DFT results

## ZrPt2S2Te4 (space group P3m1), Se substituting for S (site 2 of 2), 1 in 8
rev-vdW-DF2 results
energy of substitution: -0.06 eV

## (100) NbFeNiGa surface (space group No. 119), t_film = 3.8 Å
HSE06 hybrid DFT results
electronic DOS in a window of about ±0.2 eV centered on the Fermi energy: 0.463 states/eV per atom

## Ba3Sc2O7 (space group No. 139), neutral O vacancy defect (site 3 of 3), 24-atom host supercell, chemical potentials taken from the elemental phases
HSE06 hybrid DFT results
remark: doubtful: it includes the strain energy of another functional's geometry
defect formation energy: -1.76 eV

## TlSe-type In0.5Ga0.5Te, Pb-for-In substitution, 1 out of 8
r2SCAN meta-GGA results
a: 8.561 Å
length of lattice vector c: 6.737 Å
average distance from the impurity site to the 10 nearest atoms: 3.559 Å
ΔV_atom/V_atom: -0.313 %

## NiPtO3 (space group R-3), (11-20) surface, 5.1 Å film
AM05 results
remark: not the ground state
maximum local spin moment: 0.850 Bohr magnetons

## PbGe3STe3 (space group Cm)
DFT (PBEsol) results
average volume per atom: 26.1 Å³ per atom

## ScInN2 (space group C2/c), neutral N interstitial, 32-atom cell
MS1 results
total magnetization of the cell: 1 Bohr magnetons
maximum local spin moment: 0.250 Bohr magnetons

## (100) Ba2Ag2CoO2Se2 surface (space group No. 139), t_film = 4.0 Å
SevenNet-0 (machine-learned potential) results
surface energy σ: 0.54 J m⁻²

## (110) La3Cu surface (space group No. 123), t_film = 12.8 Å
r2SCAN meta-GGA results
surface energy σ: 0.74 J m⁻²

## (001) La3PAs2 surface (space group No. 71), t_film = 12.9 Å
HSE06 hybrid DFT results
remark: doubtful: this k-mesh is coarse for a metal
electron affinity χ: 3.47 eV

## KNiIrCl6 (space group No. 149), neutral Cl interstitial, 27-atom host supercell, chemical potentials taken from the elemental phases
DFT (PBEsol) results
defect formation energy: 0.64 eV

## (100) BeZnGe2As4 surface (space group No. 121), t_film = 11.1 Å
PET-MAD-S 1.6 (machine-learned potential) results
surface energy σ: 1.04 J m⁻²

## MgCo2BiO6 (space group R3), neutral Bi vacancy, 40-atom cell
HISS results
total magnetization of the cell: 1 Bohr magnetons
maximum local spin moment: 0.284 Bohr magnetons

## ScHfIr2, (100) slab, parent-cubic {110} orientation, thickness of about 9 Å, with replacement of the outermost iridium by copper
DFT (PBEsol) results
theoretical energy gap: 0.00 eV

## Co (cobalt) (space group No. 191), (0001) slab, t_film = 11.2 Å
DFT (PBEsol) results
surface energy σ: 3.18 J m⁻²
experiment: Co (Fm-3m): mean surface energy 2.282 J/m² (high temperature, near melting point)

## (110) Ru2Ir3Zn surface (space group No. 123), t_film = 7.6 Å
HSEsol results
theoretical energy gap: 0.00 eV

## (11-20) ordered Ba0.75Sr0.25 surface (space group No. 187), t_film = 8.6 Å
LDA (VWN) results
remark: doubtful
electronic DOS in a window of about ±0.2 eV centered on the Fermi energy: 1.534 states/eV per atom

## Zr7TaC4N4 (space group No. 6)
r2SCAN meta-GGA results
electronic DOS in a window of about ±0.4 eV centered on the Fermi energy: 0.291 states/eV per atom

## Ba3WO6 (tribarium tungstate) (space group No. 12), (010) slab, t_film = 12.1 Å
HSE12 results
valence band maximum below the vacuum level: 5.82 eV

## UWC2 (space group No. 62)
HSE06 hybrid DFT results
remark: doubtful: it includes the strain energy of another functional's geometry
E_form: -0.41 eV per atom

## U3Sb4 (space group I-43d), Zr substituting for U, 1 in 12
DFT (PBEsol) results
remark: doubtful: the moment doesn't fit the electron count, so bands are partly filled on this k-mesh
theoretical electronic gap between occupied and empty levels: 0.000 eV

## Np (neptunium) (space group No. 129), (100) slab, t_film = 9.1 Å
r2SCAN meta-GGA results
surface energy σ: 1.90 J m⁻²

## Ba2Sr2Ca3 (space group P-1), (100) surface, 7.7 Å film
DFT (PBEsol) results
electron work function: 2.56 eV

## CdSe (cadmium selenide) (space group No. 59), P-for-Se substitution (site 1 of 2), 1 out of 12
DFT (PBEsol) results
remark: doubtful
total magnetization of the cell: 0.405 Bohr magnetons
maximum local spin moment: 0.085 Bohr magnetons

## MgHOF (space group Pnma), P substituting for O, 1 in 8
DD-RSH-CAM results
theoretical widest band gap in the vicinity of the Fermi level: 4.310 eV
theoretical electronic gap between occupied and empty levels: 4.310 eV
total magnetization of the cell: 1 Bohr magnetons
maximum local spin moment: 0.392 Bohr magnetons

## PtSSe (space group No. 12), 2D sheet, 4 layers thick
HSE06+D3 results
remark: doubtful: the k-mesh, or the interpolation on it, may be too coarse
cleaving energy: 0.40 J m⁻²

## Zr2PtPdCu2In2 (space group No. 115), neutral Zr-on-Pt antisite, 32-site supercell
BLYP results
electronic DOS in a window of about ±0.4 eV centered on the Fermi energy: 0.557 states/eV per atom

## (100) VFePt2 surface (space group No. 59), t_film = 8.6 Å
DFT (PBEsol) results
remark: doubtful
surface energy σ: 2.28 J m⁻²

## Hg2Zn2SeTe3 (space group P1)
N12 results
average volume per atom: 30.2 Å³ per atom

## LaY4Au5 (space group P4/mmm)
DFT (PBEsol) results
electronic DOS in a window of about ±0.2 eV centered on the Fermi energy: 0.677 states/eV per atom
arithmetic mean of the Voigt and Reuss shear moduli: 32.23 GPa
Hill-averaged Young's modulus: 86.56 GPa
C11: 132.8 GPa
C12: 68.41 GPa
C13: 73.30 GPa

## ordered Ta0.5Nb0.5N (space group No. 164), S-for-N substitution, doped with 25% sulfur
SCAN results
electronic DOS in a window of about ±0.4 eV centered on the Fermi energy: 0.408 states/eV per atom

## ordered TiS0.5SeTe0.5 (space group No. 6)
vdW-DF-C09 results
theoretical energy gap: 0.00 eV